Q: What does r2SCAN shifted to the HSE06 gap give for Bi2TeO5 (space group P2_1/c)?
A: The absorption threshold for vertical transitions at α = 1 μm⁻¹ is 3.27 eV, the calculated onset energy in excess of the band gap Eg is 0.14 eV, the absorption threshold for vertical transitions at α = 10 μm⁻¹ is 3.46 eV, the α at 589 nm (direct transitions only) is 0.00 per μm and the ideal PCE at 0.5 μm absorber thickness (direct transitions only) is 2.5 %.

Task: estimate the r2SCAN+rVV10 shifted to the HSE06 gap result for C22H40N2O4 (space group P-1).
Answer: absorption threshold for vertical transitions at α = 1 μm⁻¹ 4.79 eV, calculated onset energy in excess of the band gap Eg 0.01 eV, absorption threshold for vertical transitions at α = 10 μm⁻¹ 5.60 eV, α at 589 nm (direct transitions only) 0.00 per μm and ideal PCE at 0.5 μm absorber thickness (direct transitions only) 0.0 %

Q: What does r2SCAN+rVV10 shifted to the HSE06 gap give for C24H30CdN4O10S2 (space group C2)?
A: The absorption threshold for vertical transitions at α = 1 μm⁻¹ is 5.15 eV, the calculated onset energy in excess of the band gap Eg is 0.01 eV, the absorption threshold for vertical transitions at α = 10 μm⁻¹ is 5.16 eV, the α at 589 nm (direct transitions only) is 0.00 per μm and the ideal PCE at 0.5 μm absorber thickness (direct transitions only) is 0.0 %.

Q: What does r2SCAN shifted to the HSE06 gap+SOC give for Cs3At2Br (space group P-3m1)?
A: The absorption threshold for vertical transitions at α = 1 μm⁻¹ is 3.54 eV, the calculated onset energy in excess of the band gap Eg is 0.09 eV, the absorption threshold for vertical transitions at α = 10 μm⁻¹ is 4.40 eV, the α at 589 nm (direct transitions only) is 0.00 per μm and the ideal PCE at 0.5 μm absorber thickness (direct transitions only) is 1.2 %.

Q: What does r2SCAN+U shifted to the HSE06 gap give for Rb3Pb2NiF9 (space group P-3m1)?
A: The absorption threshold for vertical transitions at α = 1 μm⁻¹ is 5.38 eV, the calculated onset energy in excess of the band gap Eg is 0.26 eV, the absorption threshold for vertical transitions at α = 10 μm⁻¹ is 5.57 eV, the α at 589 nm (direct transitions only) is 0.00 per μm and the ideal PCE at 0.5 μm absorber thickness (direct transitions only) is 0.0 %.

Task: estimate the r2SCAN shifted to the HSE06 gap result for CsHSeO3 (space group P-1).
Answer: absorption threshold for vertical transitions at α = 1 μm⁻¹ 5.94 eV, calculated onset energy in excess of the band gap Eg 0.21 eV, absorption threshold for vertical transitions at α = 10 μm⁻¹ 6.37 eV, α at 589 nm (direct transitions only) 0.00 per μm and ideal PCE at 0.5 μm absorber thickness (direct transitions only) 0.0 %

Q: What does r2SCAN shifted to the HSE06 gap give for TiNb2O7 (space group Cm)?
A: The absorption threshold for vertical transitions at α = 1 μm⁻¹ is 3.68 eV, the calculated onset energy in excess of the band gap Eg is 0.89 eV, the absorption threshold for vertical transitions at α = 10 μm⁻¹ is 4.18 eV, the α at 589 nm (direct transitions only) is 0.00 per μm and the ideal PCE at 0.5 μm absorber thickness (direct transitions only) is 0.8 %.

Q: What does r2SCAN shifted to the HSE06 gap give for Mg6MnN5 (space group P6_3/mcm)?
A: The absorption threshold for vertical transitions at α = 1 μm⁻¹ is 3.24 eV, the calculated onset energy in excess of the band gap Eg is 0.64 eV, the absorption threshold for vertical transitions at α = 10 μm⁻¹ is 3.62 eV, the α at 589 nm (direct transitions only) is 0.00 per μm and the ideal PCE at 0.5 μm absorber thickness (direct transitions only) is 3.7 %.